Calculated properties

Within HSE06, Co_Sn in rutile tin(IV) oxide (charge 0, spin 1/2, about D2h symmetry, nucleus: Sn with 6 O at 2.05 to 2.08 Å, 3.15 Å from the atom with the most spin, mean of 2 alike) (remark: the isotropic part lacks core polarization) is found to have an isotropic component of the tin-119 hyperfine tensor of -21.3 MHz and a ¹¹⁹Sn dipolar hyperfine coupling T (A∥ = a_iso + 2T) of -1.20 MHz.